Calculated properties

With HSE06 hybrid DFT, we obtain for the Y–vacancy complex (Y(Hf)–Vac(O)) in monoclinic hafnium oxide (charge 0, spin 1/2, on the O site with 3 Hf at a mean 2.08 Å, about C1 symmetry, nucleus: O with 3 Hf at 2.05 to 2.11 Å, 2.11 Å from the atom with the most spin) (remark: the sign means little, as η is near 1) a ¹⁷O CQ of 1.37 MHz and an EFG asymmetry parameter η of 0.93.
With HSE06 hybrid DFT, we obtain for Ga on Al's site in alpha-Al2O3 in R-3c (charge -1, spin 1/2, about C3 symmetry, nucleus: O with 4 Al at 1.82 to 2.03 Å, 4.2 Å from the atom with the most spin, mean of 3 alike) (remark: this charge is never the stable one; the sign means little, as η is near 1) a ¹⁷O CQ of 2.17 MHz and an EFG asymmetry parameter η of 0.92.
With r2SCAN on HSE06 geometries, we obtain for Co on Ga's site in InGaZnO4 in P2/m (Ga and Zn ordered in rows, charge 0, spin 2, about Cs symmetry, nucleus: O with 1 Co at 1.91 Å, 2 Zn at 1.98 Å and 1 Ga at 2.10 Å, 1.91 Å from the atom with the most spin) a ¹⁷O CQ of 2.49 MHz and a site spin magnetisation (Voronoi-cell integration) of 0.177 electrons.
With r2SCAN on HSE06 geometries, we obtain for a vacancy of Mg next to a vacancy of O in MgO in Fm-3m (charge -1, spin 1/2, about C4v symmetry, nucleus: O with 6 Mg at 2.09 to 2.13 Å, 3.66 Å from the atom with the most spin, mean of 4 alike) a ¹⁷O CQ of -0.60 MHz and a site spin magnetisation (Voronoi-cell integration) of 0.019 electrons.
Calculations on interstitial O in α-quartz SiO2 in P3221 (charge -1, spin 1/2, about C1 symmetry, nucleus: O with 2 Si at 1.70 to 1.82 Å, part of the defect and with the most spin) with DD-PBE0 on HSE06 geometries (remark: the sign means little, as η is near 1) yield a ¹⁷O CQ of -8.21 MHz.
With r2SCAN on HSE06 geometries, we obtain for a vacancy of O in beta-Ga2O3 in C2/m (charge +1, spin 1/2, on the O site with 3 Ga at a mean 1.91 Å, about Cs symmetry, nucleus: O with 3 Ga at 1.84 to 1.95 Å, 1.84 Å from the atom with the most spin, mean of 2 alike) (remark: this charge is never the stable one) a ¹⁷O CQ of 6.56 MHz and a site spin magnetisation (Voronoi-cell integration) of 0.060 electrons.
Calculations on the C–vacancy complex (C(O)–Vac(O)) in monoclinic zirconia in No. 14 (charge +1, spin 1/2, on the O site with 4 Zr at a mean 2.21 Å and the O site with 3 Zr at a mean 2.09 Å, about C1 symmetry, nucleus: O with 4 Zr at 2.16 to 2.27 Å, 2.62 Å from the atom with the most spin) with r2SCAN on HSE06 geometries (remark: this charge is never the stable one; the sign means little, as η is near 1) yield a ¹⁷O CQ of 0.88 MHz.
With DD-PBE0 on HSE06 geometries, we obtain for a F-on-O substitution (F(O)) in zircon-type hafnium silicate (charge 0, spin 1/2, about Cs symmetry, nucleus: O with 1 Si at 1.65 Å and 2 Hf at 2.15 to 2.18 Å, 2.65 Å from the atom with the most spin) (remark: this charge is never the stable one; the sign means little, as η is near 1) a ¹⁷O CQ of -2.72 MHz.